Calculated properties

Crystal	Case	Theory	Remark	Result
SiH2I adsorbed on Si-terminated PtSi(011) (axes b < a < c) precovered with 5.1 F per nm²	1.58 nm² cell	RPBE//rev-vdW-DF2	the same calculation in rev-vdW-DF2 missed its lab check on clean surfaces	formation energy w.r.t. SiH4(g) + HI(g) + H2(g) 0.01 eV; ΔE_ads relative to the clean surface (positive = weaker adsorption) 1.24 eV
vacant oxygen site near the boundary between the Al2O3 overlayer and indium-terminated InAs(001)	4.5 Å into the amorphous Al2O3 from interface 2, the lower cation-terminated (001) face of InAs against Al2O3, at a site bonded to 3 Al, Fermi level at the VBM of InAs, against O2 molecules	HISS	one site in one model; includes a wider rearrangement of the stack; a nearby site is lower; a lower state of another sort isn't counted; a lower structure may be missing; not checked against measurements	formation energy of the +2 charge state 2.56 eV
Hf(MeCp)(CH3) adsorbed on Si-terminated HfSi(210) (axes b < c < a)	-	RPBE//rev-vdW-DF2	the same calculation in rev-vdW-DF2 missed its lab check	formation energy w.r.t. Hf(s) + CH4(g) + H2(g) 6.38 eV
RhO adsorbate on Rh(100)	-	RPBE//rev-vdW-DF2	the same calculation in rev-vdW-DF2 missed its lab check	formation energy w.r.t. Rh(s) + H2O(g) + H2(g) 1.48 eV
Hf(NH3)F2* on Hf/N-terminated HfN(100)	-	r²SCAN+rVV10//rev-vdW-DF2	the same calculation in rev-vdW-DF2 missed its lab check; some starts fell apart, so it may be short-lived	formation energy relative to Hf(s), HF(g), NH3(g) and H2(g) -5.84 eV
interstitial O in the SiO2/Si(110) interface region	interface 2, 1.2 Å into the Si, coordinated by 2 Si in charge state 0 and 2 Si in charge state -2, Fermi level at the valence-band maximum of Si, relative to the O2 molecule	r2SCAN meta-GGA	one site in one model; its rebonding leaves an atom further out short of a bond; not checked against measurements	formation energy of the -2 charge state 0.46 eV
interstitial O near the a-La2O3/a-SiO2 interface	interface 1, 3.2 Å into a-La2O3, bonds to 4 La + 1 O (q = +2) and to 4 La (q = -2), Fermi energy at the top of the a-La2O3 valence band, relative to O2 molecules	HSE06 hybrid DFT	one site in one model; includes a wider rearrangement of the stack; its depth differs with its charge; not checked against measurements	formation energy of the -1 charge state 2.11 eV
interstitial O near the interface of SiO2 on 4H-SiC(11-20)	0.4 Å into the amorphous SiO2 from interface 2, bonded to 1 C + 2 Si at charge 0, bonded to 2 Si at charge -2, Fermi level at the VBM of 4H-SiC, against O2 molecules	r2SCAN meta-GGA	one site in one model; its rebonding leaves an atom further out short of a bond; its depth differs with its charge; not checked against measurements	formation energy of the -1 charge state 1.72 eV
cyclo[C(CH3)(NCH3)N(CH3)SiH2] adsorbed on Ni/Si-terminated NiSi(010) (axes b < a < c)	-	optB88-vdW//rev-vdW-DF2	the same calculation in rev-vdW-DF2 missed its lab check; a bond is so stretched that an adsorbate may be little more than its pieces; some starts fell apart, so it may be short-lived	formation energy relative to CH4(g), NH3(g), SiH4(g) and H2(g) 2.69 eV
interstitial O atom near the interface of Al2SiO5 with GaN(0001)	4.6 Å into the amorphous Al2SiO5 from interface 2, the N face, (000-1), of GaN against Al2SiO5, bonded to 2 Al + 1 O at charge 0, bonded to 2 Al at charge -2, Fermi level at the VBM of GaN, against O2 molecules	r2SCAN meta-GGA	one site in one model; not checked against measurements	formation energy of the 0 charge state 0.89 eV
CH3CHC adsorbate on Ni2Al3(10-11), Al-terminated	-	rev-vdW-DF2	this method missed its lab check	formation energy with CH4(g) and H2(g) as reference states 2.19 eV
Ga_Si near the SiO2/Al0.25Ga0.75N polar-face interfaces	6.0 Å into the amorphous SiO2 from interface 1, the metal face, (0001), of Al0.25Ga0.75N against SiO2, at a site bonded to 4 O, Fermi level at the VBM of Al0.25Ga0.75N, against α-Ga and Si	HISS	one site in one model; a hybrid's energy for a metal is a doubtful reference; not checked against measurements	formation energy of the +1 charge state 5.36 eV; formation energy of the 0 charge state 6.07 eV
OH adsorbed on Si-terminated IrSi(011) (axes b < a < c) precovered with 5.1 OH per nm²	surface cell area 1.57 nm²	RPBE//rev-vdW-DF2	the same calculation in rev-vdW-DF2 missed its lab check on clean surfaces; the layer rearranges into a higher form than its reference, and a lower one may exist	formation energy with H2O(g) and H2(g) as reference states 0.47 eV; ΔE_ads relative to the clean surface (positive = weaker adsorption) 1.44 eV
Si(CH3)2 adsorbed on Al/Cu-terminated θ-CuAl2 (101) slab	-	rev-vdW-DF2	this method missed its lab check	formation energy w.r.t. CH4(g) + SiH4(g) + H2(g) 0.26 eV
interstitial O at the interface between SiO2 and Si0.5Ge0.5(001) strained to the Si lattice	0.1 Å into the Si0.5Ge0.5 from interface 1, bonded to 2 Si at charge 0, bonded to 2 Si at charge -2, Fermi level at the VBM of Si0.5Ge0.5, against O2 molecules	HISS	one site in one model; not checked against measurements	formation energy of the 0 charge state -4.21 eV
extra Si atom at an interstitial site near the SiO2/Si3N4 interface	2.3 Å into the amorphous Si3N4 from interface 1, bonded to 2 N at charge +2, bonded to 1 N + 3 Si at charge -2, Fermi level at the VBM of amorphous Si3N4, against Si	r2SCAN meta-GGA	one site in one model; includes a wider rearrangement of the stack; the defect moves or rebonds away from this site; not converged with the cell's size; not checked against measurements	formation energy of the -2 charge state 7.25 eV